Computed values

Task: estimate the hybrid DFT (HSE06) result for Tc on the Ga site in InGaZnO4 (IGZO) (space group P2/m, monoclinic) (Ga and Zn ordered in rows, charge 0, spin 2, about Cs symmetry, nucleus: Tc with 5 O at 2.00 to 2.20 Å, part of the defect and with the most spin) (remark: not checked against measurements).
Answer: quadrupole coupling constant C_Q of ⁹⁹Tc 15.4 MHz and EFG asymmetry (V_xx − V_yy)/V_zz 0.69